Simulation summary

r2SCAN meta-GGA run on Sc8CTe4Se3 in No. 166 finished: average net Bader charge per Sc atom = 1.57 e, average net Bader charge per C atom = -2.52 e, average net Bader charge per Te atom = -1.33 e, average net Bader charge per Se atom = -1.58 e
r²SCAN+rVV10 shifted to the HSE06 gap run on Tl3Y2SbSe6 in No. 12 finished: theoretical offset of the absorption onset above the band gap = 0.73 eV, direct optical absorption onset E_onset at 10 μm⁻¹ = 2.12 eV, optical absorption coefficient for vertical transitions at a wavelength of 589 nm = 9.5 per μm, η_max of an ideal 0.5 μm thick solar cell (direct transitions only) = 13.9 %